DFT results

1. an O vacancy in amorphous In-Ga-Zn oxide (In:Ga:Zn = 4:1:1), mean over samples: HSE06 (relaxed in HSE06) (remark: a learned potential made the glass; not checked against measurements; the RPA puts such levels lower in energy; some of its traps are shallow in r2SCAN, and may ionise in a larger cell) depth of the thermodynamic transition level ε(+2/0) below the CBM, using the most stable site for each charge -0.43 eV
2. interstitial O in amorphous In-Ga-Zn oxide (In:Ga:Zn = 2:1:3), at a site where it rests at charge 0 as a peroxide ion, with O bonded to Ga at 1.91 Å, In at 2.38 Å, and O bonded to Zn at 2.01 Å, Zn at 2.02 Å, Zn at 2.15 Å: HISS (remark: a learned potential made the glass; not checked against measurements, and a related check on crystals missed; one site in one model; includes a lasting rearrangement of the glass) transition level ε(-2/0) measured down from the CBM 1.19 eV, transition level ε(-2/0) measured from the VBM 1.81 eV
3. F_O in amorphous In-Ga-Zn-O (In:Ga:Zn = 3:1:2), O site originally coordinated by Ga (1.90 Å) and two In (2.04 and 2.20 Å): DD-PBE0 (remark: a learned potential made the glass; not checked against measurements; one site in one model) transition level ε(-1/+1) measured down from the CBM -0.59 eV
4. missing oxygen atom in amorphous In-Ga oxide with an In-to-Ga atomic ratio of 1:1, structure 4, 180 atoms per cell: r2SCAN meta-GGA (remark: a learned potential made the glass; not checked against measurements; the RPA puts such levels lower in energy; corrected for the glass's own relaxation) depth of the thermodynamic transition level ε(+2/0) below the CBM, using the most stable site for each charge -0.26 eV
5. interstitial H in amorphous In-Ga-Zn oxide (In:Ga:Zn = 1:1:4), mean over samples: HISS (remark: a learned potential made the glass; not checked against measurements) (+1/-1) transition level below the conduction band minimum (most stable site for each charge state, hydride only for charge -1) -0.48 eV
6. nitrogen substituting for oxygen in amorphous gallium zinc oxide with Ga:Zn = 5:1, O site originally coordinated by three Ga atoms at 1.87, 1.93 and 1.95 Å: HSE06 hybrid DFT (remark: a learned potential made the glass; not checked against measurements, and a related check on crystals missed; a single hole may be bound too weakly; one site in one model) transition level ε(0/+1) measured down from the CBM 1.39 eV, transition level ε(-1/0) measured down from the CBM 1.41 eV, transition level ε(0/+1) measured from the VBM 1.95 eV, transition level ε(-1/0) measured from the VBM 1.94 eV
7. N_O in amorphous In-Ga-Zn-O (In:Ga:Zn = 1:1:2), O site originally coordinated by two Ga at 1.86 and 1.88 Å and one Zn at 1.99 Å: r2SCAN meta-GGA (remark: a learned potential made the glass; not checked against measurements, and a related check on crystals missed; the RPA puts such levels lower in energy; one site in one model; includes a lasting rearrangement of the glass) transition level ε(-1/+1) measured down from the CBM 1.01 eV
8. interstitial O2 molecule in a-InGaZnO of composition In:Ga:Zn = 2:1:1, at a site beside a void where it rests at charge 0 as a triplet O2 molecule, with O bonded to In at 2.54 Å, In at 2.57 Å, and O bonded to no metal: r2SCAN meta-GGA (remark: a learned potential made the glass; not checked against measurements, and a related check on crystals missed; one site in one model) transition level ε(-1/0) measured down from the CBM 0.80 eV
9. H_O (one H on an O site) in amorphous In-Ga-Zn oxide with In:Ga:Zn = 1:2:1, average of 7 sites, each surrounded by 1 In + 2 Ga: HSE06 hybrid DFT (remark: a learned potential made the glass; not checked against measurements; the RPA puts such levels lower in energy; some of its traps are shallow in r2SCAN, and may ionise in a larger cell) transition level ε(-1/+1) measured down from the CBM -0.50 eV, trap depth below EC of the (+1/-1) level, after any downhill migration hop in each charge state -0.62 eV
10. nitrogen substituting for oxygen in amorphous indium zinc oxide with In:Zn = 5:1, O site originally coordinated by three In atoms at 2.09, 2.10 and 2.16 Å: HISS (remark: a learned potential made the glass; not checked against measurements, and a related check on crystals missed; a single hole may be bound too weakly; one site in one model; may include the glass's own relaxation) transition level ε(0/+1) measured down from the CBM 0.01 eV, transition level ε(-1/0) measured down from the CBM 1.04 eV, transition level ε(0/+1) measured from the VBM 2.80 eV, transition level ε(-1/0) measured from the VBM 1.77 eV
11. O2 as a molecular interstitial in a low-density model of amorphous InGaZnO4 at 5.24 g/cm³, void-adjacent site average: r2SCAN meta-GGA (remark: a learned potential made the glass; not checked against measurements, and a related check on crystals missed) transition level ε(-2/0) measured down from the CBM 0.19 eV, transition level ε(-1/0) measured down from the CBM 0.15 eV, transition level ε(-2/-1) measured down from the CBM 0.22 eV
12. interstitial O2 molecule in a-InGaZnO of composition In:Ga:Zn = 2:3:1, cavity-adjacent position occupied in the 0 charge state by spin-triplet O2, both O atoms uncoordinated by metal: HISS (remark: a learned potential made the glass; not checked against measurements, and a related check on crystals missed; one site in one model) transition level ε(-2/0) measured down from the CBM 1.25 eV, transition level ε(-1/0) measured down from the CBM 0.82 eV, transition level ε(-2/-1) measured down from the CBM 1.68 eV